DFT results

fluorite-type PtSn2, -1.5% [111] uniaxial strain by LDA → electronic density of states near the Fermi level (within about 0.2 eV) 0.355 states/eV per atom, average Fermi velocity 8.683 10⁵ m/s
L12 Ni3Si, P = 3 GPa by GGA-PBEsol (remark: doubtful) → electronic density of states near the Fermi level (within about 0.2 eV) 0.451 states/eV per atom
ScAuGe (P63mc) by GGA-PBE (remark: doubtful) → electronic density of states near the Fermi level (within about 0.2 eV) 0.187 states/eV per atom
trigonal TiNbCN (P3m1, no. 156) by AM05 → electronic density of states near the Fermi level (within about 0.2 eV) 0.728 states/eV per atom, average Fermi velocity 2.488 10⁵ m/s
antifluorite Mg2Sn (Fm-3m), +1% biaxial strain in the (001) plane by GGA-PBEsol → electronic density of states near the Fermi level (within about 0.2 eV) 0.087 states/eV per atom, E_strained − E_unstrained 1.282 meV/atom, mean in-plane stress σ∥ (positive = tensile) 0.775 GPa
α-Ta2C by GGA-PBEsol → electronic density of states near the Fermi level (within about 0.2 eV) 0.234 states/eV per atom, (ρλ)_avg over directions 24.63 10⁻¹⁶ Ω m², basal-plane ρλ 26.14 10⁻¹⁶ Ω m², c-axis resistivity scaling figure of merit (ρ0λ) 22.07 10⁻¹⁶ Ω m²
rock-salt CdO, P = 2 GPa by GGA-PBEsol → electronic density of states near the Fermi level (within about 0.2 eV) 0.042 states/eV per atom
tetragonal TiS2 (I4_1/amd, no. 141) by WC (remark: doubtful) → electronic density of states near the Fermi level (within about 0.2 eV) 0.297 states/eV per atom
ε-TiH2 (I4/mmm, no. 139), P = 5 GPa by GGA-PBE → electronic density of states near the Fermi level (within about 0.2 eV) 0.359 states/eV per atom, average Fermi velocity 2.616 10⁵ m/s, isotropically averaged Drude plasma energy 3.200 eV, in-plane Drude plasma frequency 3.122 eV, Drude ħω_p (c-axis component) 3.351 eV, (ρλ)_avg over directions 15.44 10⁻¹⁶ Ω m²
tetragonal HfVNbN3 (I4mm, no. 107) by GGA-PBEsol → electronic density of states near the Fermi level (within about 0.2 eV) 0.543 states/eV per atom, G_VRH 110.2 GPa, E_VRH 294.0 GPa, C11 527.8 GPa, C12 280.2 GPa, C13 134.6 GPa
tetragonal TaCuNiAl (P4mm, no. 99) by r²SCAN → electronic density of states near the Fermi level (within about 0.2 eV) 0.666 states/eV per atom, average Fermi velocity 4.704 10⁵ m/s, G_VRH 69.88 GPa, E_VRH 185.9 GPa, C11 223.8 GPa, C12 171.5 GPa
hexagonal Be (P6_3/mmc, no. 194), P = 5 GPa by PBE+D3 → electronic density of states near the Fermi level (within about 0.2 eV) 0.056 states/eV per atom, isotropically averaged Drude plasma energy 5.843 eV, in-plane Drude plasma frequency 6.269 eV, Drude ħω_p (c-axis component) 4.880 eV, (ρλ)_avg over directions 18.49 10⁻¹⁶ Ω m², basal-plane ρλ 16.40 10⁻¹⁶ Ω m²